{"formula": "GeSi2O6", "sg": "C2", "xc": "r²SCAN", "magnetic moment [μ_B/atom]": 0.00}
{"formula": "CsLaCd2Te2S2", "sg": "#166", "xc": "r2SCAN+rVV10", "formation energy per atom [eV per atom]": -1.33}
{"formula": "Li2AgSb", "sg": "#216", "xc": "r²SCAN", "formation energy per atom [eV per atom]": -0.51}
{"formula": "potassium trithioantimonate(III)", "sg": "#198", "xc": "r2SCAN+rVV10", "G-modulus [GPa]": 11, "modulus of elasticity [GPa]": 27}
{"formula": "Zn2Sb3As", "sg": "P41", "xc": "HSE", "theoretical bandgap energy [eV]": 1.14}
{"formula": "Li5Ta3O10", "sg": "#2", "xc": "HSE06, on the structure from r2SCAN, of the electrons alone, at long wavelengths", "HSE06 birefringence": 0.258, "n_HSE06": 1.874}
{"formula": "PbNd3MgSb3O14", "sg": "#152", "case": "temperature: 300", "xc": "Boltzmann equation in PET-OMat, on a structure that the potential relaxed and DFT didn't", "Tr(κL)/3 at room temperature (BTE, ML interatomic potential) [W m⁻¹ K⁻¹]": 1.74, "directionally averaged lattice thermal conductivity κL of the isotopically pure crystal at room temperature from the phonon BTE with an ML potential [W m⁻¹ K⁻¹]": 1.75, "mean frequency-normalised phonon linewidth at room temperature from MLIP-based Boltzmann transport [%]": 2.80, "off-diagonal share of the lattice thermal conductivity at room temperature in an MLIP-based BTE calculation [%]": 34.00, "four-phonon scattering fraction for heat-carrying phonons at room temperature (BTE, MLIP) [%]": 4.0, "phonon mean free path at 50% cumulative lattice thermal conductivity at room temperature (BTE, machine-learning potential) [nm]": 41.1}
{"formula": "K2NaTeSe2Cl(001)", "sg": "#38", "xc": "r2SCAN+rVV10", "remark": "may be polar", "specific surface energy [J/m²]": 0.38}
{"formula": "Y2S3", "sg": "C2/m", "xc": "r²SCAN", "incompressibility [GPa]": 53}
{"formula": "ScZr2N3", "sg": "#194", "xc": "r2SCAN+rVV10", "second-highest principal plasma energy divided by the highest": 0.79, "solar absorptance of a flat surface [%]": 40, "visible light transmittance of a film 10 nm thick [%]": 63, "plasmonic figure of merit −ε′/ε″ at 633 nm": 1.29, "633 nm reflectivity [%]": 68, "polarization-dependent reflectance difference (633 nm) [points]": 8}
{"formula": "KSbS2", "sg": "#9", "xc": "r2SCAN+rVV10", "formation energy per atom [eV per atom]": -0.84}
{"formula": "AsTe2", "sg": "#14", "xc": "r2SCAN+rVV10", "incompressibility [GPa]": 18}
{"formula": "Mg2MnTi3O8", "sg": "R3m", "xc": "r²SCAN", "incompressibility [GPa]": 172}
{"formula": "AgAu3Si4P4", "sg": "#186", "xc": "r²SCAN", "formation energy per atom [eV per atom]": -0.20}
{"formula": "PrNdTe2", "sg": "R3m", "xc": "r2SCAN+rVV10", "atomic volume [Å³/atom]": 32.3}
{"formula": "ordered CdSn0.25Ge0.5Si0.25As2", "sg": "#1", "xc": "r2SCAN+rVV10", "atomic volume [Å³/atom]": 25.3}
{"formula": "Ba2ZrNbO6", "sg": "#225", "xc": "G₀W₀@r2SCAN", "G0W0 band narrowing at the Fermi level (r2SCAN starting point) [%]": 9, "width of the occupied bands in r²SCAN-based single-shot GW [eV]": 0.55, "Fermi-level renormalisation factor Z from single-shot GW on r²SCAN": 0.60}
{"formula": "CaO2", "sg": "C2/c", "xc": "HSE06, on the structure from r2SCAN, of the electrons alone, at long wavelengths", "HSE06 birefringence": 0.165, "n_HSE06": 1.739, "experiment": "CaO2 (tetragonal, I4/mmm): refractive index 1.895 (at 589 nm)"}
{"formula": "Sc3Ga2Al6Ge", "sg": "#12", "xc": "r²SCAN", "r2SCAN electron-phonon resistivity at room temperature in the lowest-resistivity direction [μΩ-cm]": 12.80, "resistivity anisotropy ρ_max/ρ_min (r2SCAN)": 1.17, "Ziman resistivity ρe-ph at T = 77 K (r²SCAN) [μΩ-cm]": 1.62, "phonon-limited temperature coefficient of resistivity α (r2SCAN, 300 K) [% per K]": 0.384, "electron transport lifetime τtr at room temperature (Drude model, r2SCAN) [fs]": 11.6, "ħω_p (r²SCAN) [eV]": 5.52}
{"formula": "La7Te8(100)", "sg": "#225", "xc": "r2SCAN+rVV10", "specific surface energy [J/m²]": 0.56}
{"formula": "Tb2GeH3", "sg": "#63", "xc": "phonons alone in r2SCAN, at 300 K", "electron MFP at room temperature from r²SCAN [nm]": 7.0}
{"formula": "Cu14CoGa5S20", "sg": "#82", "xc": "r²SCAN", "G-modulus [GPa]": 28, "modulus of elasticity [GPa]": 77}
{"formula": "BEL", "sg": "#15", "xc": "r²SCAN", "G-modulus [GPa]": 82, "modulus of elasticity [GPa]": 210}
{"formula": "ordered MoTe1.5Se0.5", "sg": "#194", "case": "temperature: 900, bands: hse06, carriers: electrons, doping: 19", "xc": "AMSET without the carriers' screening of phonons (r2SCAN's bands fitted to HSE06's, with spin-orbit coupling)", "μe (AMSET, 900 K) [cm2/V·s]": 58, "AMSET-calculated n-type mobility at 900 K along the axis with the second-highest mobility [cm2/V·s]": 61, "fraction of electron scattering due to polar phonons in the pure crystal at 900 K [%]": 84, "polar optical phonon scattering rate of electrons in the pure crystal at 900 K [per ps]": 22.1, "μe (n = 10¹⁹ cm⁻³, 900 K, AMSET) [cm2/V·s]": 35, "σ (AMSET, ne = 10¹⁹ cm⁻³, T = 900 K) [S/cm]": 56}
{"formula": "YPtSi3(100)", "sg": "#107", "xc": "r²SCAN", "workfunction [eV]": 4.13}
{"formula": "Bi2InTe4", "sg": "#166", "xc": "optB86b-vdW", "atomic volume [Å³/atom]": 33.2}
{"formula": "Pd3In2S2", "sg": "R-3m", "xc": "r²SCAN", "magnetic moment [μ_B/atom]": 0.00}
{"formula": "MgIn3SnP5", "sg": "P21", "xc": "r2SCAN+rVV10", "atomic volume [Å³/atom]": 25.2}
{"formula": "Cu6Cd3Sb4Se12", "sg": "#146", "xc": "r²SCAN", "formation energy per atom [eV per atom]": -0.35}
{"formula": "TlAgAlF7", "sg": "#74", "xc": "HSE", "theoretical bandgap energy [eV]": 2.69}
{"formula": "sodium iodide", "sg": "#194", "xc": "r2SCAN, of the electrons alone, at long wavelengths", "double refraction": 0.059, "refractive index": 1.631, "experiment": "NaI (Fm-3m): refractive index 1.74 (at 1000 nm)"}
{"formula": "K2US4", "sg": "#139", "xc": "r2SCAN with independent particles and HSE06's gap, at long wavelengths", "long-wavelength birefringence in the independent-particle approximation": 0.236, "independent-particle refractive index in the long-wavelength limit": 2.57}